First-principles data

r²SCAN gives amorphous indium silicon zinc oxide (In:Si:Zn = 3:1:2 in atomic ratio) with interstitial hydrogen (q = -1, hydroxyl, r(O–Zn) = 2.05 Å, r(O–In) = 2.10 Å, r(H···O) = 1.85 Å for the next-nearest O) (remark: a learned potential made the glass; this method's wavenumbers just missed their lab check) a ν_O-H (harmonic) of 3441 cm⁻¹, a length of the O–H bond of 0.979 Å and a H Bader charge of 0.60 e. r²SCAN gives H_i in a-In-Sn-O (In:Sn = 9:1) (charge -1, hydroxyl O bonded to In at 2.17, 2.20 and 2.50 Å, next O at 1.72 Å from H) (remark: a learned potential made the glass; this method's wavenumbers just missed their lab check) a ν_O-H (harmonic) of 3147 cm⁻¹, a length of the O–H bond of 0.991 Å and a H Bader charge of 0.60 e. r²SCAN gives amorphous indium hafnium zinc oxide (In:Hf:Zn = 3:1:2 in atomic ratio) with interstitial hydrogen (hydroxyl O bridging two In at 2.16 and 2.26 Å and one Zn at 2.21 Å, 2.31 Å between H and the next-closest O, defect in the -1 state) (remark: a learned potential made the glass; this method's wavenumbers just missed their lab check) a ν_O-H (harmonic) of 3659 cm⁻¹, a length of the O–H bond of 0.971 Å and a H Bader charge of 0.58 e. r²SCAN predicts that H_i in a-Sn-Zn-O (Sn:Zn = 1:2) (charge state -1, H forms a hydroxyl on an O with one Zn (2.15 Å) and two Sn neighbours (2.27, 2.33 Å), nearest other O 2.29 Å from H) (remark: a learned potential made the glass; this method's wavenumbers just missed their lab check) has a ν_O-H (harmonic) of 3569 cm⁻¹, a length of the O–H bond of 0.977 Å and a H Bader charge of 0.60 e. r²SCAN gives interstitial H in amorphous In2O3 (in cells of 150 atoms) (charge -1, as a hydroxyl whose O is bonded to In at 2.16 Å, In at 2.24 Å, In at 2.27 Å, with the next O 2.27 Å from H) (remark: a learned potential made the glass; this method's wavenumbers just missed their lab check) a ν_O-H (harmonic) of 3632 cm⁻¹, a length of the O–H bond of 0.966 Å and a H Bader charge of 0.51 e. r²SCAN predicts that amorphous SnO2 containing an H_i defect (charge -1, hydroxyl O bonded to Sn at 2.11 and 2.18 Å, next O at 2.0 Å from H) (remark: a learned potential made the glass; this method's wavenumbers just missed their lab check) has a ν_O-H (harmonic) of 3552 cm⁻¹, a length of the O–H bond of 0.977 Å and a H Bader charge of 0.62 e. r²SCAN gives H_i in a-In-Mg-O (In:Mg = 5:1) (charge state q = -1, hydroxyl with r(O–In) = 2.18, 2.19 Å, r(O–Mg) = 2.31 Å and r(H···O) = 1.7 Å to the next O) (remark: a learned potential made the glass; this method's wavenumbers just missed their lab check) a ν_O-H (harmonic) of 3194 cm⁻¹, a length of the O–H bond of 0.989 Å and a H Bader charge of 0.60 e. r²SCAN predicts that amorphous indium aluminum zinc oxide (In:Al:Zn = 3:1:2 in atomic ratio) with interstitial hydrogen (charge +1, hydroxyl O bonded to In at 2.25, 2.26 and 2.26 Å, next O at 2.06 Å from H) (remark: a learned potential made the glass; this method's wavenumbers just missed their lab check) has a ν_O-H (harmonic) of 3437 cm⁻¹, a length of the O–H bond of 0.983 Å and a H Bader charge of 0.61 e. r²SCAN gives amorphous indium tin zinc oxide (In:Sn:Zn = 1:1:1 in atomic ratio) with interstitial hydrogen (charge state -1, H forms a hydroxyl on an O with one Zn (1.97 Å) and two In neighbours (2.23, 2.28 Å), nearest other O 1.66 Å from H) (remark: a learned potential made the glass; this method's wavenumbers just missed their lab check) a ν_O-H (harmonic) of 3028 cm⁻¹, a length of the O–H bond of 0.998 Å and a H Bader charge of 0.62 e.